According to BEEF-vdW on rev-vdW-DF2 geometries, an ordered monolayer of the aminosilane C10H12F5NSi (O-H* + R-SiMe2(NMe2) → O-SiMe2R* + HNMe2, R = pentafluorophenyl) on hydroxylated α-cristobalite SiO2(101) with 4.9 OH/nm² as single silanols (2.45 molecules per square nanometre, with 2 in the computational cell) (remark: not checked against measurements) has a reaction energy per molecule (from the uncoated surface and the gas, negative if favourable) of -0.96 eV.
At the optB88-vdW on rev-vdW-DF2 geometries level, an ordered monolayer of the carboxylic acid C19H38O2 (R-COOH → RCOO* + ½ H2, R = octadecyl) on unmodified molybdenum (110) (4.77 molecules per square nanometre, with 1 in the computational cell) (remark: not checked against measurements; a carboxylate has bent over, and binds through its carbon too) shows a reaction energy per molecule (from the uncoated surface and the gas, negative if favourable) of -4.32 eV.
According to BEEF-vdW on rev-vdW-DF2 geometries, an ordered monolayer of the phosphonic acid C6H7O3P (R-PO(OH)2 → RPO3* + H2, R = phenyl) on unmodified tungsten (110) (4.04 molecules per square nanometre, with 2 in the computational cell) (remark: not checked against measurements) has a reaction energy per molecule (from the uncoated surface and the gas, negative if favourable) of -3.34 eV and a work function of the uncoated surface of 5.07 eV.
At the optB88-vdW on rev-vdW-DF2 geometries level, an ordered monolayer of the phosphonic acid C12H24F3O3P (R-PO(OH)2 → RPO3H* + H*, R = 12,12,12-trifluorododecyl, H* on a surface anion) on pristine (001) facet of monoclinic-phase WO3 (3.69 molecules per square nanometre, with 2 in the computational cell) (remark: not checked against measurements; protons moved, so the layer isn't quite the equation's product) shows a reaction energy per molecule (from the uncoated surface and the gas, negative if favourable) of -3.47 eV.